First-principles data

[DFT (r2SCAN)] Ba₇HgO₂₈Sr₆ (P1̄): E_form = -1.93 eV/atom
[r2SCAN+rVV10] Ag₂FI (Cmce): E_form = -0.72 eV/atom
[DFT (r2SCAN)] Cr₂FeN₃ (C2/m): E_form = -0.56 eV/atom
[DFT (r2SCAN)] N₅Th₄Ti (Immm): E_form = -1.73 eV/atom